PET-OMat-S (machine-learned potential) gives Au1 Ba1 In3 (I4mm, no. 107) an enthalpy of formation of -0.50 eV/atom. r2SCAN gives ordered AuZn2Ge0.5Si0.5 (P-6m2, no. 187) an enthalpy of formation of 0.19 eV/atom. optB86b-vdW gives Bi1 In2 S1 (R-3m, no. 166) an enthalpy of formation of -0.20 eV/atom. r2SCAN predicts that LaB2C2 (I4/mcm) has an enthalpy of formation of -0.57 eV/atom. LDA gives ordered IrGa0.5Al0.5 (P4/mmm, no. 123) an enthalpy of formation of -0.65 eV/atom. r2SCAN predicts that Al1 Ge2 La1 Ti1 (I-4m2, no. 119) has an enthalpy of formation of -0.68 eV/atom. r²SCAN+rVV10 predicts that Mg2 O4 Pt1 (Pbam, no. 55) (remark: doubtful: it includes the strain energy of another functional's geometry) has an enthalpy of formation of -2.05 eV/atom. PET-OMat-S (machine-learned potential) predicts that Nb3W4Mo (P4/mmm) has an enthalpy of formation of -0.03 eV/atom. r2SCAN predicts that Pd7 Tl1 (I4/mmm, no. 139) has an enthalpy of formation of -0.12 eV/atom. r2SCAN predicts that Al1 Nb1 Pd2 (P4/mmm, no. 123) has an enthalpy of formation of -0.63 eV/atom. PBEsol gives Ge1 P6 Si2 Zn3 (C2, no. 5) an enthalpy of formation of -0.25 eV/atom. optB86b-vdW gives Au2 Cu1 Y1 (P4/mmm, no. 123) an enthalpy of formation of -0.41 eV/atom.